* Ti3Ru2Cu (P4/mmm): DFT (r2SCAN) V/N 14.4 Å³/atom